Computed values

Sc2GaN (space group R-3m)
functional: DFT-r2SCAN
reflectivity at 450 nm: 40 %
reflectivity at 550 nm: 47 %
reflectivity at 633 nm: 45 %
reflectivity at 650 nm: 45 %

Ca6Al2N (space group I4/mmm)
functional: DFT-r2SCAN
reflectivity at 450 nm: 42 %
reflectivity at 550 nm: 48 %
reflectivity at 633 nm: 50 %
reflectivity at 650 nm: 49 %